DFT results

Crystal & System & Method & Remark & Conduction band minimum below the vacuum level [eV] \\
\hline
ordered AlSe0.5S0.5 & 2D slab & revPBE & doubtful & 3.90 \\
ordered CrI0.5Br2.5 & 2D slab, +1% biaxial strain in its plane & GGA-PBEsol & doubtful & 4.67 \\
SnO & 2D slab & r²SCAN & - & 2.36 \\
P & 2D slab, +1.6% uniaxial strain along a shortest lattice vector & GGA-PBEsol & - & 4.20 \\
BiInSe3 & 2D slab & GGA-PBE & - & 5.99 \\
Ge4SSeTe2 & 2D slab, +1% biaxial strain in its plane & rev-vdW-DF2 & - & 3.94 \\
ScTeCl & 2D slab & GGA-PBE & - & 4.87 \\
ordered In0.5Ga0.5Se & 2D slab & GGA-PBE & doubtful & 4.52 \\
Hf2TiS3Se3 & sheet, +1% biaxial strain in its plane & GGA-PBE & - & 5.28 \\
Sc2Se2Te & 2D slab & GGA-PBE & doubtful & 4.91 \\
HgGeS2 & 2D slab & GGA-PBE & doubtful & 5.52 \\
CuAlTe2 & 2D slab, +1.5% uniaxial strain in its plane, at right angles to a shortest lattice vector & PW91 & - & 3.77 \\
WSeTe & sheet & PBEsol+SOC & - & 3.69 \\
ordered W0.5Mo0.5Te2 & 2D slab, +1.5% uniaxial strain along a shortest lattice vector & GGA-PBE & - & 3.80 \\
Bi2InSbTe6 & sheet, +0.5% biaxial strain in its plane & HSE03 & doubtful & 4.84 \\
MoS2 & 2D slab, +1% uniaxial strain along a shortest lattice vector & PBE+SOC & - & 4.37 \\
ZrS2 & 2D slab, +1% uniaxial strain along a shortest lattice vector & r²SCAN+rVV10 & - & 5.23 \\
GaTe & 2D slab & MS2 & - & 3.73 \\
ordered ZrS0.5Se1.5 & 2D slab & rev-vdW-DF2 & - & 5.25 \\
SnPbSSe & 2D slab & AM05 & doubtful: the k-points may have missed a band edge, or a crossing of bands & 2.61 \\
BN & sheet, +2.4% uniaxial strain along a shortest lattice vector & r²SCAN & - & 0.82 \\
ZrSe2 & sheet, +1.5% uniaxial strain in its plane, at right angles to a shortest lattice vector & r²SCAN & - & 5.15 \\
ordered GaTe0.5Se0.5 & 2D slab & LDA & doubtful & 4.48 \\
GaSBr & 2D slab & GGA-PBE & - & 4.72 \\
SnGeS2Se2 & sheet & LDA & doubtful & 6.03 \\
AgP2BiS6 & 2D slab & HSE06+D3(BJ) & doubtful & 3.97 \\
In5GaSe6 & 2D slab & LDA & doubtful & 4.45 \\
SnGeRhVTe6 & 2D slab, +4.8% biaxial strain in its plane & r²SCAN & doubtful & 4.86 \\
PbTiCl3I3 & 2D slab & GGA-PBEsol & - & 5.07 \\
Bi2Te3 & 2D slab, +1% biaxial strain in its plane & PBE0@PBE & - & 4.09 \\
HfSnSe2S2 & sheet, +0.8% uniaxial strain in its plane, at right angles to a shortest lattice vector & HSE06 & doubtful & 6.24 \\
Bi & 2D slab & HSEsol & doubtful: the k-points may have missed a band edge, or a crossing of bands & 3.41 \\